Formula, Space group, System, Functional, Adsorption energy of H₂O calculated with this run's functional [eV]
Ni₂₇CsGe₉Te₁₈, P-6m2, (0001) slab, r2SCAN+rVV10, -0.60
CuPd(HCO₃)(NO₃)₃, P2₁, (100) slab, r2SCAN+rVV10, -0.64
CrMg₄LiF₁₂, P2₁2₁2, (310) slab, r2SCAN, -1.79
CsBO₂, Pnma, (001) slab, r2SCAN+rVV10, -0.80
SnSbSe2S2, P-3m1, (0001) surface, r2SCAN+rVV10, -0.16
NdOI, P4/nmm, (001) slab, r2SCAN+rVV10, -0.23
NdOBr, P4/nmm, (001) slab, r2SCAN+rVV10, -0.60
β-MoMgO₄, C2/m, (110) slab, r2SCAN+rVV10, -0.75